When Ru substituting for Co in C15 NbCo2 [Fd-3m] (1 in 16) is calculated with DFT (r2SCAN), the density of states within about 0.4 eV of the Fermi level is 1.422 states/eV per atom.

When a silver substitutional on gold in BaMgAu₂Ga [I4̄m2] (1 out of 10) is calculated with DFT (r2SCAN), the substitution energy is 1.0 eV.

We ran SCAN on a titanium substitutional on indium in InSb-I (1 out of 16) (remark: doubtful: the moment doesn't fit the electron count, so bands are partly filled on this k-mesh) and found that its net spin moment of the cell is 0.750 μB and its largest spin moment on one atom is 0.886 μB.

When the (10-10) surface of LaCuGa [P-62m] (6.1 Å film) is calculated with DFT (r2SCAN), the work function is 2.5 eV.

We ran HSEsol on a (100)-oriented surface of Ti₂RuCoSi₂ [Pmn2₁] (3.8 Å thick film) and found that its density of states within about 0.2 eV of the Fermi level is 0.552 states/eV per atom.

We ran r2SCAN+rVV10 on CaCu₃Si₃GeO₁₂ [R3̄] (remark: doubtful) and found that its mean electron mass is 5.92 electron masses.

When the (001) surface of TlMnCl3 [Pnma] (7.2 Å film) is calculated with r2SCAN+rVV10, the net moment is 1.0 μB per atom.

We ran DFT (r2SCAN) on a (010)-oriented surface of MnCo₂ [Cmcm] (6.3 Å thick film) (remark: doubtful: it includes the strain energy of another functional's geometry) and found that its surface energy is 2.0 J/m².

We ran HISS on a (112̄0)-oriented surface of ordered ScTe₀.₅S₀.₅ [P6₃/mmc] (3.8 Å thick film) and found that its work function is 3.7 eV.

When the (010) surface of In2CrTeO8 [Cmmm] (10.3 Å film) is calculated with DFT (PBEsol), the net moment is 0.2 μB per atom.

When a (010)-oriented surface of SrO₂ [C2/c] (5.7 Å thick film) is calculated with mBEEF, the ionization potential is 3.0 eV.

When a (110)-oriented surface of Hf₂PdAu₃ [P4mm] (4.9 Å thick film) is calculated with DFT (r2SCAN), the mean distance to the nearest neighbour is 2.741 Å, the distance between the film's outermost nuclei is 2.697 Å and the shortest distance between two atoms is 2.633 Å.

When the (001) surface of RbCuTe3 [C2/c] (7.7 Å film) is calculated with DFT (r2SCAN), the electron affinity is 4.5 eV.

We ran rVV10 on PtSSe [Cm] and found that its density of states within about 0.4 eV of the Fermi level is 0.217 states/eV per atom.

When a neutral germanium self-interstitial in SnGeSeTe [P3m1] (supercell size: 48 atoms) is calculated with DFT (PBEsol), the calculated gap between filled and empty levels is 0.000 eV.

We ran DFT (LDA) on AgCu3Al3 [R3m] and found that its density of states within about 0.2 eV of the Fermi level is 0.299 states/eV per atom.